Calculated properties

a single Cr adatom on Ru(10-10) was studied in transition-state theory on r2SCAN+rVV10 with PBEsol's prefactor (remark: this method missed its lab check on barriers; the slab's magnetism may be an artefact; only a scale, as the barrier is under 3 kT), where its hop frequency per pathway in the easiest direction at 400 °C equals 2.9e+11 s⁻¹. Within transition-state theory on r2SCAN+rVV10 with rev-vdW-DF2's prefactor, a single B adatom on bare TiN(111), ending in Ti (remark: this method missed its lab check on barriers; the program warned about an electronic state; the slab's magnetism may be an artefact) is found to have a hop frequency per pathway in the easiest direction at 25 °C of 0.80 s⁻¹, a hop frequency per pathway in the easiest direction at 100 °C of 350 s⁻¹, a hop frequency per pathway in the easiest direction at 250 °C of 370000 s⁻¹ and a hop frequency per pathway in the easiest direction at 400 °C of 1.8e+07 s⁻¹. Within transition-state theory on RPBE with PBEsol's prefactor, a single Au adatom on 3% biaxially tensile-strained Pt(111) (remark: not checked against measurements) is found to have a hop frequency per pathway in the easiest direction at 25 °C of 3.1e+08 s⁻¹, a hop frequency per pathway in the easiest direction at 100 °C of 1.8e+09 s⁻¹, a hop frequency per pathway in the easiest direction at 250 °C of 1.3e+10 s⁻¹ and a hop frequency per pathway in the easiest direction at 400 °C of 3.7e+10 s⁻¹. Within transition-state theory on RPBE with r2SCAN+rVV10's prefactor, a single Bi adatom on Re(0001) (remark: the same calculation in r2SCAN+rVV10 missed its lab check on barriers) is found to have a hop frequency per pathway in the easiest direction at 25 °C of 1.6e+10 s⁻¹ and a hop frequency per pathway in the easiest direction at 100 °C of 3.6e+10 s⁻¹.